According to LAK on r²SCAN geometries, a Ga atom (neighbours O at 1.88, 1.90, 1.90 and 1.99 Å; nearest metal Ga at 2.76 Å; 2.0 Å from the defect) at an O vacancy (charge +1; the missing O was bonded to 3 Ga; nearest metals Ga at 1.7 Å, Ga at 2.0 Å, Ga at 2.8 Å, Ga at 3.1 Å and Ga at 3.4 Å) in Ga2O3 in the amorphous state (remark: not checked against measurements; a learned potential made the glass; it may ionize in a larger cell; the isotropic part lacks core polarization; this form is never the stable one in HSE06) has an isotropic hyperfine parameter for ⁶⁹Ga of 1120 MHz, a ⁶⁹Ga hyperfine tensor eigenvalue closest to zero of 1087 MHz, an intermediate-magnitude ⁶⁹Ga A-tensor principal component of 1090 MHz and a ⁶⁹Ga hyperfine principal value (largest in magnitude) of 1183 MHz.